Simulation summary

With r2SCAN+SOC, we obtain for Li3CeBi2 in P-3m1 (-1.5% biaxial strain in the (10-10) plane) a maximum local spin moment of 1.009 Bohr magnetons and a highest atom-resolved orbital moment m_L in absolute value of 0.225 Bohr magnetons.
With HISS, we obtain for BaSnN2 in P4/nmm a frequency of the lowest Γ-point optical mode (negative values denote imaginary frequencies) of 85.39 1/cm.
With r²SCAN, we obtain for Ta2ZrC3 in P4/nmm a ρ_calc of 11.57 g/cm³, an avg. NN distance r_NN of 2.222 angstrom, a lattice parameter a of 3.214 angstrom, a c-axis length of 13.59 angstrom and an average distance from the Zr site to its 6 nearest neighbors of 2.301 angstrom.
Calculations on Ba2La2O2S3 in C2/m with r²SCAN yield a calculated min. direct gap of 2.646 eV.
With HSE, we obtain for Cd3Hg2STe4 in Imm2 a CBM effective mass of 0.06 m_0.
With GGA-PBEsol, we obtain for Mg6SSe2Te3 in Pm (-2.4% biaxial strain in the (100) plane) an energy relative to the unstrained structure of 6.128 meV per atom and an average in-plane stress (σ_xx + σ_yy)/2 (tensile > 0) of -1.416 GPa.
With GGA-PBEsol, we obtain for Ta2Se3 in P21/m (+2.4% biaxial strain in the (100) plane) a volume of 20.0 Å³/atom.
Calculations on Na2Pd3 in Immm with MACE-MPA-0 (machine-learned potential) yield a Voigt–Reuss–Hill shear modulus of 12.88 GPa, a Hill-averaged Young's modulus of 35.19 GPa, a Hill-averaged Poisson ratio of 0.366, a longitudinal sound speed in the polycrystalline material of 3.271 km/s, a polycrystalline shear wave velocity of 1.506 km/s and a Debye temperature from elastic wave velocities of 182.1 K.
With DD-r2SCANH, we obtain for Mg3CdS3Se in Cm a calculated min. direct gap of 4.305 eV.
Calculations on HfMoSi2C4 in P3m1 with LDA yield a N(E) within ~0.2 eV of E_F of 0.289 states/eV per atom.
With PET-OMAD-S (machine-learned potential), we obtain for ZnAlPS in R3m a frequency of the lowest Γ-point optical mode (negative values denote imaginary frequencies) of 85.64 1/cm, a lattice thermal conductivity (κ_xx + κ_yy + κ_zz)/3 at 300 K of 21.46 W/(m K), a lattice thermal conductivity κ_⊥ (normal to c) at 300 K of 22.08 W/(m K), a lattice thermal conductivity parallel to c (300 K) of 20.22 W/(m K) and a direction-averaged lattice contribution to the thermal conductivity at 300 K with every element isotopically pure of 22.25 W/(m K).
With r²SCAN, we obtain for PbSnSe2 in P4/mmm (+1.6% biaxial strain in the (001) plane) a perpendicular strain ε_⊥ along the (001) normal of -0.331 %.
Calculations on Cs3RbBr4 in Cmmm with HSE yield a calculated band-gap energy of 5.43 eV.
With r²SCAN, we obtain for LiVPd2 in P4/mmm a volume of 13.7 Å³/atom.
With BLYP, we obtain for Ag2UO4 in I4/mmm a CBM effective mass of 0.46 m_0.
With rMS-RPBEl, we obtain for VAgZn2 in P4/mmm (on the lattice of VAgAl2) a N(E) within ~0.2 eV of E_F of 0.553 states/eV per atom and an average Fermi velocity of 4.168 10⁵ m/s.
With r²SCAN, we obtain for Pt2CdCu in P4/mmm a basal-plane ρλ of 8.694 10⁻¹⁶ Ω m² and a ρλ figure of merit for c-axis transport of 12.19 10⁻¹⁶ Ω m².
Calculations on MgZn2Cd4O7 in Imm2 with GGA-PBEsol yield a Voigt–Reuss–Hill shear modulus of 24.47 GPa, a Hill-averaged Young's modulus of 68.60 GPa, a frequency of the highest optical mode at Γ in the computed cell of 537.2 1/cm, an alloy formation enthalpy from the Imm2 parent compounds MgZn6O7 and MgCd6O7 of 8.505 meV per atom, a Hill-averaged Poisson ratio of 0.402 and a longitudinal sound speed in the polycrystalline material of 4.969 km/s.
With r²SCAN, we obtain for Mg5PdSn in P4/mmm a ρ_calc of 3.910 g/cm³, an avg. NN distance r_NN of 2.812 angstrom, a lattice parameter a of 4.534 angstrom, a c-axis length of 7.162 angstrom and an average distance from the Sn site to its 12 nearest neighbors of 3.141 angstrom.
Calculations on YAgSSe in Cmm2 (+1.5% uniaxial strain along [010]) with vdW-DF-cx yield an energy relative to the unstrained structure of 1.381 meV per atom and a σ_uniaxial (tensile > 0) of 1.324 GPa.
With optB88-vdW, we obtain for BaMg2SeS2 in Immm (+1.5% uniaxial strain along [001]) an energy relative to the unstrained structure of 1.380 meV per atom and a σ_uniaxial (tensile > 0) of 1.169 GPa.
With SG4, we obtain for SnPb4SeTe4 in C2/m (+2% uniaxial strain along [001]) (remark: doubtful: the gap is so narrow that the bands may be crossed or inverted) a calculated min. direct gap of 0.298 eV.
Calculations on Ca4H5F3 in P-43m with MS2 yield an alloy formation enthalpy from the Fm-3m parent compounds CaF2 and CaH2 of 1.374 meV per atom.
With GGA-PBEsol, we obtain for MgBePH in P3m1 a frequency of the lowest Γ-point optical mode (negative values denote imaginary frequencies) of 175.6 1/cm.